Calculated properties

At the r²SCAN level, a selenium substitutional on arsenic (Se_As) (site 5 of 5) in In₈PAs₇ (space group Pmm2) (site fraction 1/14) shows an a-axis lattice constant of 4.320 Å, a unit cell dimension b of 8.658 Å, a lattice constant c of 12.19 Å, a doped-site bond distance d_avg, averaged over the 4 nearest neighbours of 2.753 Å and an atomic volume change ΔΩ/Ω0 of 1.274 %.